Relaxed structures from a DFT study of Ti on Si's site at the perfect screw dislocation in Si (Fd-3m)

They can include metastable forms and reference structures, such as a clean host or a free molecule. Learned potentials proposed many of the starting structures, and made any amorphous part.

The defect in the dipole's cell (Si575Ti, charge -1, net moment 1 μB), relaxed in r2SCAN:
576
Lattice="20.3435 -18.8596 1.9249 19.8426 18.8596 -1.9245 0 0 15.3992" pbc="T T T"
Si 28.891 9.809 -0.956
Si 13.279 8.984 -0.716
Si 26.659 9.06 -0.739
Si 13.277 6.623 -0.639
Si 15.503 9.778 -0.561
Si 24.412 13.011 -0.576
Si 17.765 5.876 -0.463
Si 24.443 5.917 -0.53
Si 19.974 9.04 -0.495
Si 22.196 9.844 -0.535
Si 15.499 12.135 -0.534
Si 22.189 12.204 -0.485
Si 17.719 12.936 -0.451
Si 19.983 6.683 -0.449
Si 17.794 3.521 -0.319
Si 17.7 15.292 -0.32
Si 19.91 16.105 -0.293
Si 15.74 0.362 -0.027
Si 22.289 0.409 -0.043
Si 39.035 0.384 0.001
Si 19.834 18.457 -0.049
Si 13.574 -0.453 0.05
Si 26.679 -0.367 0.059
Si 5.589 0.442 0.082
Si 24.655 -3.508 0.396
Si 13.507 -2.813 0.361
Si 28.776 0.55 0.438
Si 5.482 2.787 0.358
Si 34.526 3.48 0.397
Si 26.875 -2.693 0.533
Si 32.31 2.67 0.533
Si 11.32 -3.703 0.645
Si 7.715 3.51 0.607
Si 11.307 -6.023 0.72
Si 7.709 5.885 0.7
Si 29.153 -6.658 0.826
Si 30.011 6.669 0.852
Si 30.021 9.027 0.924
Si 9.055 -6.69 1.044
Si 9.925 6.654 1.043
Si 9.926 9.019 0.959
Si 31.369 -5.886 1.153
Si 31.374 -3.512 1.221
Si 27.757 6.012 1.177
Si 12.162 9.764 1.173
Si 25.547 9.848 1.232
Si 12.206 2.679 1.349
Si 27.742 3.695 1.254
Si 14.41 5.846 1.333
Si 25.546 12.213 1.297
Si 6.762 -2.664 1.379
Si 16.633 6.646 1.436
Si 23.327 6.704 1.405
Si 16.626 9.003 1.382
Si 23.32 9.062 1.372
Si 18.847 9.807 1.429
Si 14.384 12.911 1.384
Si 4.542 -3.485 1.5
Si 33.6 -2.792 1.523
Si 25.565 2.794 1.546
Si 14.428 3.487 1.488
Si 21.106 5.903 1.483
Si 18.836 12.163 1.47
Si 21.055 12.968 1.463
Si 10.288 -0.548 1.607
Si 18.918 2.735 1.641
Si 21.129 3.547 1.62
Si 21.026 15.323 1.605
Si 23.337 -0.381 1.94
Si 33.528 -0.449 1.862
Si 2.184 0.416 1.906
Si 12.41 0.355 1.886
Si 18.989 0.385 1.914
Si 25.499 0.437 1.88
Si 35.733 0.361 1.93
Si 16.784 -0.431 1.96
Si 6.669 -0.339 2.03
Si 19.146 -16.124 2.179
Si 21.359 -15.308 2.202
Si 21.285 -3.541 2.21
Si 16.835 -2.785 2.188
Si 21.342 -12.953 2.332
Si 19.09 -6.701 2.339
Si 21.308 -5.895 2.348
Si 14.623 -3.59 2.291
Si 23.496 -2.725 2.256
Si 35.659 2.706 2.27
Si 4.354 3.573 2.284
Si 16.88 -12.218 2.376
Si 23.561 -12.149 2.407
Si 16.875 -9.861 2.425
Si 23.564 -9.791 2.438
Si 19.096 -9.057 2.381
Si 14.632 -5.946 2.421
Si 14.659 -13.021 2.469
Si 25.793 -6.628 2.509
Si 10.157 -2.773 2.513
Si 12.413 -9.093 2.624
Si 25.785 -8.983 2.573
Si 12.417 -6.744 2.631
Si 28.046 -3.488 2.568
Si 31.156 3.495 2.57
Si 28.029 -5.857 2.69
Si 8.81 2.867 2.655
Si 31.15 5.857 2.705
Si 8.706 0.561 2.932
Si 28.767 0.597 2.899
Si 28.893 9.832 2.903
Si 7.936 -5.867 3.035
Si 11.058 5.848 3.037
Si 32.513 -6.745 3.078
Si 28.903 2.904 3.104
Si 13.283 8.984 3.143
Si 26.658 9.088 3.143
Si 7.947 -3.497 3.155
Si 30.262 -2.759 3.159
Si 11.06 3.482 3.18
Si 13.287 6.626 3.219
Si 26.654 6.737 3.154
Si 24.438 5.935 3.333
Si 15.506 9.778 3.292
Si 22.194 9.836 3.313
Si 15.499 12.135 3.323
Si 24.409 12.998 3.263
Si 34.72 -3.594 3.438
Si 17.759 5.869 3.386
Si 19.98 6.675 3.399
Si 19.971 9.032 3.353
Si 22.187 12.195 3.362
Si 17.718 12.939 3.405
Si 36.93 -2.786 3.549
Si 3.392 -2.717 3.484
Si 15.568 2.702 3.476
Si 17.787 3.512 3.53
Si 24.451 3.58 3.464
Si 17.692 15.296 3.54
Si 22.243 2.769 3.57
Si 19.903 16.107 3.566
Si 3.226 -0.378 3.825
Si 36.89 -0.434 3.802
Si 26.751 -0.33 3.768
Si 15.618 0.359 3.839
Si 22.289 0.42 3.85
Si 39.088 0.383 3.846
Si 13.39 -0.457 3.936
Si 20.103 -0.402 3.869
Si 5.396 0.435 3.902
Si 32.516 0.363 3.876
Si 19.815 18.455 3.851
Si 22.487 -16.094 4.101
Si 18.03 -15.344 4.143
Si 17.956 -3.569 4.128
Si 20.167 -2.755 4.106
Si 30.397 -0.552 4.107
Si 24.64 -3.488 4.241
Si 13.496 -2.802 4.212
Si 5.465 2.793 4.211
Si 18.006 -12.988 4.279
Si 24.683 -12.933 4.334
Si 20.225 -12.18 4.269
Si 20.22 -9.823 4.308
Si 22.442 -9.018 4.349
Si 15.757 -6.726 4.334
Si 22.439 -6.659 4.297
Si 17.975 -5.924 4.258
Si 34.525 3.489 4.257
Si 13.539 -12.239 4.439
Si 15.758 -9.082 4.367
Si 24.661 -5.851 4.39
Si 26.859 -2.667 4.352
Si 32.304 2.688 4.397
Si 26.907 -12.152 4.503
Si 13.539 -9.886 4.504
Si 26.909 -9.797 4.514
Si 11.263 -3.524 4.461
Si 7.652 3.682 4.494
Si 11.268 -5.899 4.556
Si 7.665 6 4.566
Si 29.148 -6.687 4.676
Si 30.021 6.662 4.695
Si 29.139 -9.045 4.754
Si 9.927 9.021 4.81
Si 30.021 9.023 4.769
Si 9.052 -6.665 4.903
Si 9.919 6.664 4.888
Si 31.402 -6.023 4.985
Si 31.418 -3.702 5.023
Si 27.793 5.925 5.033
Si 12.164 9.753 5.04
Si 27.796 3.567 5.116
Si 25.53 9.879 5.091
Si 6.772 -2.696 5.2
Si 12.215 2.65 5.227
Si 14.409 5.836 5.191
Si 16.627 8.999 5.233
Si 23.314 9.067 5.227
Si 25.53 12.231 5.156
Si 14.38 12.911 5.242
Si 4.55 -3.503 5.338
Si 14.435 3.473 5.348
Si 21.1 5.906 5.337
Si 16.633 6.64 5.288
Si 23.318 6.71 5.264
Si 18.85 9.804 5.279
Si 18.843 12.162 5.319
Si 21.064 12.97 5.312
Si 33.6 -2.815 5.364
Si 25.581 2.795 5.39
Si 8.688 0.532 5.454
Si 18.916 2.736 5.492
Si 21.127 3.55 5.476
Si 21.038 15.328 5.451
Si 33.659 -0.46 5.716
Si 6.567 -0.372 5.734
Si 25.67 0.449 5.698
Si 16.798 -0.431 5.771
Si 23.457 -0.369 5.782
Si 2.182 0.411 5.817
Si 18.995 0.386 5.755
Si 35.823 0.354 5.78
Si 12.305 0.325 5.88
Si 19.162 -16.126 6.031
Si 16.835 -2.782 6.032
Si 21.372 -15.316 6.051
Si 14.623 -3.591 6.138
Si 21.292 -3.53 6.064
Si 23.506 -2.714 6.112
Si 35.671 2.696 6.115
Si 4.349 3.57 6.143
Si 21.35 -12.96 6.182
Si 16.883 -12.212 6.229
Si 19.099 -9.051 6.234
Si 19.094 -6.694 6.192
Si 21.313 -5.886 6.2
Si 14.662 -13.014 6.328
Si 23.568 -12.157 6.258
Si 16.878 -9.855 6.278
Si 23.563 -9.801 6.287
Si 14.636 -5.946 6.264
Si 12.41 -9.085 6.448
Si 25.789 -9.02 6.416
Si 12.412 -6.728 6.435
Si 25.784 -6.658 6.35
Si 28.002 -3.512 6.38
Si 8.819 2.756 6.362
Si 31.14 3.49 6.434
Si 28.007 -5.877 6.529
Si 10.166 -2.881 6.507
Si 30.388 -0.595 6.585
Si 31.142 5.857 6.557
Si 28.893 9.819 6.749
Si 10.268 -0.575 6.783
Si 7.919 -5.861 6.896
Si 30.254 -2.902 6.854
Si 11.041 5.848 6.881
Si 32.515 -6.764 6.955
Si 7.918 -3.496 7.035
Si 28.917 2.807 7.023
Si 11.029 3.48 7.003
Si 26.652 6.74 6.967
Si 13.28 8.976 7.004
Si 26.656 9.085 6.972
Si 13.277 6.618 7.072
Si 15.504 9.773 7.142
Si 24.412 13.011 7.128
Si 17.765 5.876 7.24
Si 24.444 5.928 7.179
Si 19.974 9.039 7.207
Si 22.196 9.845 7.168
Si 15.501 12.13 7.173
Si 22.189 12.203 7.217
Si 34.705 -3.593 7.296
Si 3.413 -2.721 7.326
Si 15.585 2.707 7.335
Si 24.466 3.572 7.317
Si 19.984 6.683 7.254
Si 17.72 12.934 7.252
Si 36.912 -2.785 7.409
Si 22.255 2.767 7.418
Si 17.796 3.522 7.385
Si 17.696 15.289 7.384
Si 19.908 16.104 7.409
Si 32.382 0.289 7.593
Si 3.365 -0.377 7.686
Si 20.124 -0.398 7.716
Si 26.693 -0.366 7.718
Si 36.815 -0.44 7.721
Si 15.741 0.365 7.678
Si 22.345 0.417 7.69
Si 39.019 0.376 7.73
Si 19.834 18.456 7.664
Si 13.575 -0.451 7.753
Si 5.591 0.441 7.784
Si 28.814 0.576 7.818
Si 22.478 -16.095 7.968
Si 18.036 -15.343 7.99
Si 17.956 -3.561 7.979
Si 20.171 -2.751 7.959
Si 18.01 -12.989 8.128
Si 20.227 -12.182 8.115
Si 22.439 -6.663 8.146
Si 17.972 -5.918 8.109
Si 24.648 -3.503 8.087
Si 13.509 -2.81 8.063
Si 5.482 2.786 8.06
Si 34.515 3.458 8.095
Si 24.682 -12.935 8.196
Si 20.222 -9.826 8.157
Si 15.755 -9.08 8.219
Si 22.442 -9.021 8.197
Si 15.752 -6.722 8.186
Si 24.66 -5.863 8.234
Si 26.868 -2.7 8.217
Si 32.3 2.628 8.215
Si 13.529 -12.226 8.292
Si 11.322 -3.699 8.347
Si 7.715 3.51 8.308
Si 26.899 -12.136 8.402
Si 13.527 -9.863 8.352
Si 26.902 -9.787 8.391
Si 11.309 -6.018 8.421
Si 7.708 5.885 8.401
Si 29.134 -6.686 8.521
Si 29.137 -9.045 8.606
Si 30.023 6.669 8.551
Si 30.025 9.028 8.625
Si 9.056 -6.683 8.746
Si 9.924 6.656 8.745
Si 9.924 9.02 8.661
Si 31.37 -5.977 8.827
Si 31.395 -3.637 8.828
Si 27.776 3.688 8.932
Si 27.773 6.006 8.869
Si 12.155 9.778 8.887
Si 25.547 9.852 8.946
Si 12.205 2.68 9.049
Si 14.409 5.848 9.042
Si 25.546 12.216 9.005
Si 6.764 -2.664 9.08
Si 16.633 6.647 9.138
Si 23.327 6.707 9.113
Si 16.626 9.004 9.085
Si 23.32 9.065 9.076
Si 18.847 9.807 9.131
Si 14.378 12.918 9.084
Si 4.544 -3.486 9.202
Si 33.571 -2.802 9.217
Si 25.602 2.801 9.246
Si 14.426 3.489 9.192
Si 21.107 5.903 9.187
Si 18.837 12.162 9.172
Si 21.056 12.968 9.164
Si 10.287 -0.547 9.306
Si 18.923 2.735 9.344
Si 21.136 3.546 9.325
Si 21.026 15.322 9.304
Si 33.307 -0.479 9.634
Si 2.184 0.415 9.611
Si 12.407 0.356 9.585
Si 19 0.385 9.618
Si 25.665 0.451 9.627
Si 16.791 -0.431 9.661
Si 23.457 -0.363 9.676
Si 6.674 -0.339 9.73
Si 35.581 0.324 9.651
Si 19.137 -16.131 9.893
Si 21.352 -15.314 9.908
Si 21.302 -3.531 9.915
Si 16.838 -2.784 9.89
Si 21.337 -12.958 10.036
Si 19.096 -6.698 10.04
Si 21.316 -5.888 10.05
Si 14.625 -3.589 9.993
Si 23.522 -2.716 9.964
Si 35.613 2.673 9.984
Si 4.355 3.576 9.986
Si 16.876 -12.226 10.077
Si 23.557 -12.154 10.109
Si 16.875 -9.866 10.126
Si 23.559 -9.797 10.139
Si 19.097 -9.057 10.083
Si 14.635 -5.944 10.122
Si 14.653 -13.035 10.167
Si 25.782 -6.637 10.203
Si 28.043 -3.508 10.228
Si 10.156 -2.772 10.214
Si 29.118 0.528 10.233
Si 12.417 -9.091 10.326
Si 25.778 -8.991 10.272
Si 12.419 -6.742 10.333
Si 31.173 3.465 10.266
Si 28.012 -5.871 10.382
Si 8.812 2.869 10.355
Si 31.154 5.832 10.399
Si 30.288 -2.736 10.619
Si 8.709 0.563 10.633
Si 28.895 9.825 10.604
Si 7.936 -5.866 10.738
Si 28.934 2.812 10.744
Si 11.058 5.853 10.738
Si 32.5 -6.725 10.797
Si 26.666 9.065 10.847
Si 7.947 -3.497 10.856
Si 11.061 3.486 10.881
Si 13.283 6.64 10.925
Si 26.671 6.704 10.86
Si 13.276 9.003 10.853
Si 24.446 5.926 11.033
Si 15.503 9.785 10.993
Si 22.193 9.838 11.014
Si 15.495 12.142 11.022
Si 24.408 13.001 10.966
Si 34.706 -3.588 11.136
Si 17.759 5.869 11.086
Si 19.979 6.677 11.099
Si 19.971 9.033 11.054
Si 22.187 12.196 11.063
Si 17.715 12.942 11.103
Si 36.917 -2.784 11.247
Si 3.393 -2.717 11.183
Si 15.567 2.699 11.175
Si 17.784 3.513 11.228
Si 24.469 3.57 11.165
Si 17.69 15.299 11.234
Si 22.257 2.765 11.271
Si 19.901 16.108 11.262
Si 3.235 -0.377 11.523
Si 36.836 -0.432 11.49
Si 15.612 0.357 11.533
Si 22.322 0.415 11.55
Si 39.051 0.38 11.539
Si 19.817 18.458 11.528
Si 13.385 -0.459 11.633
Si 20.126 -0.404 11.565
Si 26.96 -0.328 11.556
Si 5.402 0.438 11.601
Si 32.007 0.173 11.662
Si 22.487 -16.094 11.804
Si 17.995 -15.366 11.849
Si 17.96 -3.571 11.828
Si 20.173 -2.756 11.808
Si 24.66 -3.491 11.946
Si 13.494 -2.804 11.911
Si 5.47 2.797 11.91
Si 17.989 -13.006 11.983
Si 24.686 -12.929 12.035
Si 20.212 -12.19 11.97
Si 20.216 -9.83 12.01
Si 22.44 -9.021 12.05
Si 15.757 -6.731 12.034
Si 22.443 -6.66 11.999
Si 17.976 -5.927 11.958
Si 34.442 3.423 11.962
Si 13.536 -12.251 12.139
Si 15.755 -9.089 12.067
Si 24.669 -5.854 12.093
Si 26.897 -2.682 12.053
Ti 29.587 -0.934 12.129
Si 32.211 2.559 12.122
Si 26.91 -12.144 12.204
Si 13.538 -9.896 12.205
Si 26.913 -9.787 12.214
Si 11.261 -3.526 12.161
Si 7.656 3.688 12.194
Si 11.267 -5.902 12.257
Si 7.67 6.008 12.266
Si 29.145 -6.665 12.368
Si 30.02 6.633 12.392
Si 29.143 -9.028 12.454
Si 9.929 9.038 12.509
Si 30.018 9.001 12.466
Si 9.052 -6.67 12.604
Si 9.922 6.677 12.588
Si 31.369 -5.911 12.671
Si 31.392 -3.55 12.671
Si 27.812 5.837 12.724
Si 12.152 9.813 12.737
Si 27.833 3.445 12.821
Si 25.534 9.87 12.787
Si 6.772 -2.695 12.9
Si 12.215 2.65 12.926
Si 14.409 5.835 12.887
Si 16.626 9.002 12.931
Si 23.315 9.064 12.924
Si 25.532 12.224 12.854
Si 14.376 12.928 12.938
Si 4.55 -3.502 13.039
Si 14.434 3.471 13.045
Si 21.1 5.905 13.033
Si 16.632 6.642 12.987
Si 23.319 6.706 12.959
Si 18.849 9.807 12.977
Si 18.842 12.165 13.016
Si 21.062 12.973 13.011
Si 33.598 -2.781 13.062
Si 25.59 2.759 13.087
Si 21.037 15.33 13.148
Si 8.689 0.533 13.155
Si 18.913 2.735 13.187
Si 21.124 3.55 13.168
Si 6.569 -0.37 13.434
Si 33.548 -0.423 13.356
Si 18.982 0.383 13.435
Si 25.699 0.414 13.408
Si 16.789 -0.436 13.459
Si 23.469 -0.38 13.49
Si 2.184 0.415 13.506
Si 35.746 0.355 13.454
Si 12.304 0.324 13.578
Si 19.151 -16.129 13.729
Si 21.365 -15.317 13.749
Si 16.83 -2.787 13.727
Si 14.618 -3.597 13.836
Si 21.297 -3.537 13.764
Si 23.516 -2.724 13.816
Si 35.652 2.695 13.807
Si 4.352 3.575 13.84
Si 21.348 -12.96 13.881
Si 16.853 -12.241 13.93
Si 19.088 -9.063 13.934
Si 19.09 -6.704 13.893
Si 21.311 -5.894 13.901
Si 14.627 -13.063 14.029
Si 23.569 -12.153 13.957
Si 16.865 -9.876 13.978
Si 23.569 -9.795 13.988
Si 14.631 -5.952 13.962
Si 12.405 -9.097 14.147
Si 25.797 -9.007 14.118
Si 12.408 -6.738 14.133
Si 25.798 -6.641 14.055
Si 28.047 -3.473 14.101
Si 8.821 2.757 14.061
Si 31.102 3.459 14.148
Si 28.028 -5.85 14.232
Si 10.165 -2.882 14.206
Si 31.125 5.83 14.266
Si 10.269 -0.576 14.483
Si 30.407 -0.422 14.546
Si 32.488 -6.679 14.65
Si 7.919 -5.863 14.594
Si 30.285 -2.773 14.584
Si 11.042 5.851 14.578
Si 26.661 6.706 14.648
Si 7.916 -3.497 14.734
Si 11.03 3.482 14.702
Si 28.903 2.734 14.812
Si 34.706 -3.578 14.983
Si 3.412 -2.718 15.024
Si 15.584 2.704 15.031
Si 24.459 3.56 15.003
Si 36.916 -2.78 15.104
Si 22.244 2.762 15.109
Si 3.363 -0.375 15.379
Si 20.084 -0.405 15.396
Si 36.838 -0.431 15.362
Si 32.458 0.347 15.353
Si 22.482 -16.091 15.662
Si 18.021 -15.346 15.684
Si 17.947 -3.568 15.674
Si 20.16 -2.757 15.651
Si 18.003 -12.992 15.825
Si 20.222 -12.184 15.812
Si 22.439 -6.666 15.847
Si 17.965 -5.925 15.807
Si 24.687 -12.929 15.893
Si 20.22 -9.828 15.856
Si 15.746 -9.089 15.917
Si 22.442 -9.022 15.896
Si 15.745 -6.731 15.884
Si 24.662 -5.864 15.939
Si 13.512 -12.244 15.992
Si 26.904 -12.127 16.101
Si 13.519 -9.877 16.051
Si 26.911 -9.775 16.091
Si 29.147 -9.025 16.307
